Compound  Symmetry  System  Functional  Remark  Result
tetragonal BaTa4O6  P4/mmm  Zr incorporated on the Ba sublattice, 1 in every 4 substituted  r2SCAN+rVV10+SOC  doubtful: a missing or small moment may come from starting with too little spin, or none  density of states within about 0.4 eV of the Fermi level 0.253 states/eV per atom
tetragonal YAu2Al4Si  P4/nmm  Pt incorporated on the Au sublattice (5-fold site), 1 in every 8 substituted  HSE12  -  density of states within about 0.4 eV of the Fermi level 0.191 states/eV per atom
cubic VW  Pm-3m  neutral B interstitial, 32-atom host supercell  r2SCAN+D3(BJ)  -  density of states within about 0.4 eV of the Fermi level 0.765 states/eV per atom
wurtzite-derived MgGeN2  -  Ga incorporated on the Ge sublattice, 1 in every 8 substituted  DFT (r2SCAN)  -  net spin moment of the cell 0.926 μB; largest spin moment on one atom 0.190 μB
HgGeS  -  (11-20) thin film, approximately 9 Å thick  DFT (r2SCAN)  -  calculated smallest direct gap 1.109 eV
tetragonal Hf2CrSi2  P4/mbm  Ti incorporated on the Cr sublattice, 1 in every 6 substituted  r2SCAN+rVV10  -  density of states within about 0.4 eV of the Fermi level 0.455 states/eV per atom
trigonal Rb2Sb2Al2O7  P-3m1  (10-11) surface, 12.7 Å thin film  SevenNet-l3i5 (machine-learned potential)  -  surface energy 0.71 J/m²
monoclinic Mg2Zn2Se3Te  Cm  neutral Zn monovacancy (next to 4 Se), 32-atom host supercell  hybrid DFT (HSE06)  -  calculated widest gap near the Fermi level 2.614 eV; calculated gap between filled and empty levels 0.000 eV